With HSE06 on r2SCAN geometries, we obtain for a Ga atom (neighbours O at 1.80, 1.84 and 1.85 Å; nearest metal Zn at 2.88 Å; 1.98 Å from the defect) with the most spin in its sphere at an O vacancy (charge +1; the missing O was bonded to 2 Ga and 1 Zn; nearest metals Ga at 1.8 Å, Ga at 2.0 Å, Zn at 2.5 Å, Zn at 3.1 Å and In at 3.3 Å) in amorphous InGaZnO4 (cooled at 270 K/ps) (remark: a learned potential made the glass; this form is never the stable one in HSE06) a s contribution to the local spin moment in the PAW sphere of 0.048 electrons, an α minus β p-electron population in the atom's PAW sphere of 0.068 electrons and a d-projected spin population within the atomic PAW sphere of 0.008 electrons.

Calculations on fluorine substituting for oxygen in amorphous gallium zinc oxide with Ga:Zn = 1:5 (at an O site originally bonded to Ga at 1.80 Å, Zn at 1.89 Å, Zn at 1.98 Å) with DFT-HSE06 (remark: a learned potential made the glass; not checked against measurements; one site in one model) yield an O-vacancy filling reaction energy vs. ½F2 (q_empty = 0, q_filled = +1, E_F at CBM, favorable below zero) of -4.13 eV and an O-vacancy filling reaction energy vs. ½F2 (q_empty = +2, q_filled = +1, E_F at CBM, favorable below zero) of -5.07 eV.

With DFT-r2SCAN, we obtain for one O atom captured by the Ir monovacancy in IrSi (iridium monosilicide) in #62 (O next to 2 Si and 1 Ir) an O Bader charge of -1.54 e and a V_Bader(O) of 11.7 Å3.

Calculations on the reaction CH3C(CH)C(CH2)CH2* → CH3C(C)C(CH2)CH2* + H* on Al-terminated RuAl(100) with rev-vdW-DF2 yield a stretched C-H bond length in the TS geometry (bond breaking) of 1.82 Å, a TS imaginary mode frequency with a frozen slab (absolute value) of 708 cm⁻¹, a net Bader charge of the adsorbate at the transition state of -2.89 e and a ΔE_ZPE‡ for the forward reaction of -0.19 eV.

With transition-state theory on r2SCAN+rVV10, we obtain for the reaction [C5H7O2]* + Mo(CO)6 → [C5H7O2]Mo(CO)5* + CO at a full inhibitor layer of acetylacetone (enol) (bound by Hacac + NH2* → C5H7O2* + NH3; 3.4 per nm²) on non-crystalline Si3N4 with 4.3 surface NH2 and 4.3 surface NH per square nanometer (1.16 nm² cell, gas at 10 Pa) (remark: not checked against measurements; its edge-sharing tetrahedra may be unusually reactive; one patch of a glass that a learned potential made; the slab has a lower form; with estimated vibrations) an Arrhenius activation energy of the reaction from the adsorbed state at 250 °C of 1.14 eV, a lg(A/s⁻¹) for the forward reaction of the adsorbed reactant, T = 250 °C of 13.2, a log10 of the surface reaction rate constant relative to the adsorbed state, k in s⁻¹, T = 250 °C of 2.2, a log10 of the backward rate constant (s⁻¹) at 250 °C of 9.3 and a log10 of the reactive sticking probability at 250 °C of -10.4.

With r2SCAN-D4/SMD//B3LYP-D4 with 12 explicit outer waters, we obtain for the aqueous equilibrium [ZrF5(H2O)]⁻ + F⁻ ⇌ [ZrF6]²⁻ + H2O (remark: the same calculation in ωB97M-V/SMD missed its lab check; the method's mean absolute error on like measurements is 1.9 log units) a log₁₀ K_bind (25 °C) of 3.5.

With harmonic transition-state theory on RPBE//rev-vdW-DF2, we obtain for the Ta(NH)Cl4*-to-Ta(HCl)NCl3* step on an ε-TaN(10-11) slab terminated by N atoms (remark: a bond is so stretched that an adsorbate may be little more than its pieces; the barrier may be too low, as DFT didn't follow the whole path; the barrier may be far too high, as the path may not begin at the reactant's lowest pose) a log10 k_fwd (s⁻¹) at 200 °C of -10.2, a log10 k_fwd (s⁻¹) at 300 °C of -6.0 and a log10 k_fwd (s⁻¹) at 400 °C of -3.1.

Calculations on the gas-phase reaction Bi(NEt2)3 + H2O → Bi(NEt2)2(OH) + HNEt2 with ωB97M(2)//PBE0-D3(BJ) (remark: not checked against measurements; the reactants first form a complex; the barrier from the reactants' complex may be much higher) yield a ΔH^‡ at 298 K for one step, referenced to isolated reactants of -0.1 kJ mol⁻¹.